DFT results

- La3Pd3Ge (space group Imm2), (010) surface, 6.5 Å film: r2SCAN+SOC E_vac − EF 3.15 eV
- scheelite-type yttrium orthovanadate, Ru substitutional on vanadium, 1-in-4 replacement: DD-r2SCANH (remark: doubtful) theoretical widest gap in the density of states around EF 2.813 eV [lab value: undoped YVO4 (I41/amd): band gap = 3.8 eV]